Q: What does hybrid DFT (HSE06) give for Be incorporated on the Al sublattice in α-Al2O3 (charge +1, spin 1, about C1 symmetry, nucleus: O with 4 Al at 1.88 to 2.02 Å, 2.45 Å from the atom with the most spin)?
A: The spin-up minus spin-down p occupation in the atom's PAW sphere is 0.130 electrons.

Q: What does DFT (r2SCAN) give for (111) cleavage with Ru replacing Cu atoms at the fracture plane in Cu (Fm-3m, #225) (Ru coverage of the plane 18.09 atoms nm⁻² or 1 per primitive 1×1 cell, no net cell charge, cleavage through a 2.06 Å interlayer gap)?
A: The decohesion energy for complete rigid separation is 3.663 J m-2.

Task: estimate the HSE06 on r2SCAN geometries result for a Ga atom (bonded to 5 O; to 4 O without the defect; 3.33 Å from the defect) at an O vacancy (charge +2; the missing O was bonded to 2 In and 1 Ga; nearest metals In at 2.3 Å, In at 2.4 Å, Ga at 3.3 Å, In at 3.4 Å and In at 3.6 Å) in amorphous indium gallium oxide with an atomic In:Ga ratio of 1:1 (remark: such values missed their lab check; a learned potential made the glass).
Answer: ⁷¹Ga C_Q 29.7 MHz

Task: estimate the r2SCAN+rVV10 result for one N2 molecule on suspended single-layer hexagonal BN containing a triangular four-atom vacancy, one N and its three neighbours removed, with 6 edge atoms each passivated by a single H (at the equilibrium physisorption geometry).
Answer: computed electronic bandgap at the Gamma point (periodic sheet, 74 atoms) 3.85 eV

Task: estimate the PBEsol on r2SCAN+rVV10 geometries result for a shorted capacitor of polar (Pca21) Hf0.5Zr0.5O2 (001) on Ti-ended TiN(111) and under Au(111) (8 cation planes thick, ordered alloy, rock-salt TiN and fcc Au strained to fit the film, abrupt single-domain model, polarization counted from cubic fluorite, polarized toward the top interface) (remark: not checked against measurements; an electrode reconstructed).
Answer: electric field in the film perpendicular to the interfaces (positive in the polarisation direction) 11.9 MV/cm

Task: estimate the DFT-PBEsol result for a single In adatom at a close-packed step of Au(100).
Answer: E_step − E_terrace (adatom at the lower step edge) -0.120 eV

Task: estimate the LDA on r2SCAN+rVV10 geometries result for a free-standing (100) slab of antipolar orthorhombic (Pbca) ZrO2 with 6 cation layers (orientation given in the axes of a 10.1 × 5.3 × 5.1 Å cell, both faces clean) (remark: not checked against measurements; it may have no barrier to the lower form; only metastable).
Answer: specific surface energy (mean of both faces) 1.95 J m-2, relative energy with the bulk monoclinic (P21/c) phase set to zero 569.0 meV per cation and abs. face-to-face vacuum-level offset 0.00 eV

Task: estimate the DFT (LDA) result for (Y, Nb):HfO2, antipolar orthorhombic Pbca, Y/(all cations) = 6.25%, Nb/(all cations) = 6.25% (coherent with the (001) plane of the polar phase at +2% biaxial strain, in its own most stable orientation, one SQS supercell (Hf28Y2Nb2O64)) (remark: not checked against measurements).
Answer: relative energy (polar Pca2_1 film = 0) -24.8 meV per formula unit

Task: estimate the DD-r2SCAN result for a complex of F incorporated on the O sublattice and In incorporated on the Hf sublattice in monoclinic HfO2 (P21/c, #14) (lowest-energy structure taken separately for each charge) (remark: its two charges lie on unlike sites or axes; not checked against measurements).
Answer: trap level Et − Ev (0/2-) 5.83 eV, pressure coefficient of the energy separation from the VBM up to the (0/-2) level 20 meV/GPa and shift per unit pressure of the (0/-2) trap depth measured from the conduction band edge, EC − ET -13 meV/GPa

Q: What does DD-PBE0 on HSE06 geometries give for Cd on Ga's site next to a vacancy of N in wurtzite GaN (P63mc) (charge +1, spin 1/2, about Cs symmetry, nucleus: Ga with 4 N at 1.89 to 1.96 Å, 3.18 Å from the atom with the most spin) (remark: this charge is never the stable one; the sign means little, as η is near 1)?
A: The CQ(⁶⁹Ga) is -13.7 MHz.

Task: estimate the rev-vdW-DF2 result for the reaction Si3H8* → SiH3SiH2* + SiH3* on Ni-terminated δ-Ni2Si(100) (axes b < a < c) precovered with 2.9 CH2CHCH2 per nm² (surface cell area 1.05 nm²) (remark: this method missed its lab check on clean surfaces' barriers; the layer rearranges into a higher form than its reference, and a lower one may exist; an adsorbate has partly split).
Answer: reverse reaction barrier with respect to separately adsorbed products 1.45 eV

Q: What does DFT (r2SCAN) give for one I atom captured by the Al monovacancy in OsAl (Pm-3m, #221) (I coordinated by 8 Os and 6 Al) (remark: rough, from a coarse k-mesh)?
A: The relaxation volume is 6.7 Å3.

Q: What does hybrid DFT (HSE06) give for a germanium dangling bond with two Si back-bonds and one Ge back-bond near the SiO2/Si0.5Ge0.5(001) interface, Si0.5Ge0.5 relaxed (distance from interface 2 into the Si0.5Ge0.5: 0.6 Å) (remark: one site in one model; one charge is only metastable; this method failed its lab check on Si and SiC)?
A: The thermodynamic charge-state transition energy (+1/0) from the valence band top of Si0.5Ge0.5 is -0.34 eV.

Task: estimate the PBEsol on r2SCAN geometries result for vacancy-mediated migration of Bi in Nb (Im-3m, #229) (substitutional on the Nb site, paired with V_Nb) (remark: not checked against measurements).
Answer: Em (3D) 0.92 eV, E_saddle,max (solute hops) − E_min (solute–vacancy pair) 0.49 eV and vacancy–solute binding energy, positive for attraction 0.56 eV

Task: estimate the r2SCAN-D4/SMD//B3LYP-D4 result for the aqueous cleavage of the Sc-N bond of Sc(OH)2(H2O)-NHSc(OH)2(H2O) (a cluster model of ScN) by H2O2 (keeping its O-O bond) (3 further explicit waters, etchant at 1 mol/L, a path on which the metal first binds the new group) (remark: this method missed its lab check; the change with temperature is unreliable; the metal has fewer neighbors than in many solids, so may react far more easily than its film; the metal may hold too few waters; ωB97M-V's barriers on metals are below measured ones; forms with a further bridge, which can be much lower, were left out).
Answer: log₁₀(k_TST/s⁻¹) per bond (80 °C, [etchant] = 1 M) 5.5

Q: What does DFT-PBEsol give for the band of the antisymmetric Si-O stretch of O bonded to two Si (one mode per cell) at the reacting site before the step O-SiMe3* + [AlMe2(OiPr)]2 → O-Al2Me3(OiPr)2* + SiMe4 (earlier: SiMe3(NMe2) binds at O-H and loses NMe2 as HNMe2) on α-cristobalite SiO2(101) with 4.9 single silanols per nm² (1.6 nm² cell)?
A: The average interatomic distance in the bonds that stretch is 1.637 Å.

Q: What does HSE06 on r2SCAN geometries give for an In atom (bonded to 4 O and 1 H; to 5 O without the defect; 1.96 Å from the defect) at interstitial H (charge -1; as H on metal; nearest metals Zn at 1.8 Å, In at 2.0 Å, Zn at 2.0 Å, Ga at 3.1 Å and Zn at 3.6 Å) in amorphous In-Ga-Zn-O (In:Ga:Zn = 1:3:2) (remark: such values missed their lab check, which had only other elements; a learned potential made the glass; usually not the lowest form at this charge; includes a lasting rearrangement of the glass)?
A: The QCC C_Q for In-115 is 303 MHz.

Q: What does optB86b-vdW on r2SCAN geometries give for Mg incorporated on the Mo sublattice in MoN (Pnma, #62) (chemical-potential range limited by precipitation of the pure elements or by vacancies forming spontaneously, without other compounds as competing phases) (remark: not checked against measurements; the perfect host can distort, which makes this less sure)?
A: The solution energy of Mg under Mo-rich conditions, relative to bulk Mg is -0.67 eV and the solution energy of Mg under N-rich conditions, relative to bulk Mg is -1.74 eV.

Task: estimate the LC-ωPBE-D3(BJ)/SMD//B3LYP-D4 result for Hf–O bond cleavage by H3PO4 in the hafnium silicate cluster model HfF3-OSi(OH)3 in aqueous solution (3 additional explicit water molecules, 1 M etchant, pathway in which the metal first binds the incoming group) (remark: this method missed its lab check; includes the metal's uptake of water; the metal may hold too few waters; forms with a further bridge, which can be much lower, were left out).
Answer: free energy of the Hf–O bond-forming transition state TS1 relative to the isolated reactants at 25 °C -46.0 kJ/mol and G_rel of the 1st intermediate (intact bond, new metal-bound group other than H2O, T = 25 °C, referenced to separated reactants) -56.0 kJ/mol

Task: estimate the LAK on r2SCAN geometries result for a Zn atom (bonded to 4 O; 2.00 Å from the defect) at an O vacancy (charge +2; the missing O was bonded to 1 In and 3 Zn; nearest metals Zn at 2.0 Å, Zn at 2.0 Å, In at 2.4 Å, Zn at 2.5 Å and Zn at 2.9 Å) in amorphous In-Ga-Zn-O (In:Ga:Zn = 1:3:6) (remark: such values missed their lab check; a learned potential made the glass).
Answer: C_Q (e²qQ/h) of ⁶⁷Zn -20.4 MHz

Task: estimate the HSE06 at r2SCAN's lattice result for a complex of B incorporated on the Si sublattice and B incorporated on the Si sublattice in β-SiC (3C polytype, charge 0, Cs symmetry, local vibrational mode: the 2nd highest of 4, mostly of atoms other than the defect's B and B, in a phonon gap) (remark: its lab check passed, but had no case like this).
Answer: harmonic vibrational frequency 726 1/cm

Task: estimate the r2SCAN+rVV10 result for the ZrSSe-on-PtSe2 bilayer, AbC BcA stacked, with the ZrSSe layer ordered S-Zr-Se upward (stacking notation starts at the bottom, capitals mark anions, common in-plane lattice imposed on the layers) (remark: not checked against measurements).
Answer: computed energy band gap 0.85 eV

Task: estimate the LAK on r2SCAN geometries result for the 24 Zn atoms in amorphous Ga-Zn oxide (Ga:Zn = 2:1) (defect-free, quenched sample 6) (remark: such values missed their lab check; a learned potential made the glass).
Answer: average magnitude of the ⁶⁷Zn quadrupole coupling constant C_Q over all Zn atoms 25.2 MHz, mean absolute ⁶⁷Zn C_Q of the 20 ZnO4 sites 23.6 MHz and mean absolute ⁶⁷Zn C_Q of the 3 ZnO5 sites 23.9 MHz

Task: estimate the optB86b-vdW on r2SCAN geometries result for vacancy-mediated migration of Fe in NbAl3 (I4/mmm, #139) (substitutional on the Al site, paired with V_Al) (remark: the same calculation in r2SCAN missed its lab check).
Answer: activation energy for diffusion with a frozen-in vacancy concentration 1.09 eV